Computed values

transition-state theory on r2SCAN+rVV10 (no better than guessing on published processes) predicts that the initial uptake of bis(cyclopentadienyl)ruthenium after the inhibitor aniline (100 Pa; a layer with a one-molecule gap in each cell wherever it stays) on bare Cu(111) versus methylated amorphous SiO2 (a model of SiOCH), with 2.8 Si-CH3 and 1.4 OH per nm² (precursor at 10 Pa) (remark: this method missed its lab check on sticking probabilities; first steps on ideal surfaces, not a film's selectivity; one patch of a glass that a learned potential made; the slab may have a lower form; this approach missed its lab check on selectivity; uptake on Cu(111) is rough; uptake on SiOCH is rough) has a log10 of the uptake rate on Cu(111) over that on SiOCH (150 °C) of -12.2, a log10 of the uptake rate on Cu(111) over that on SiOCH (250 °C) of -10.6 and a log10 of the uptake rate on Cu(111) over that on SiOCH (350 °C) of 11.1.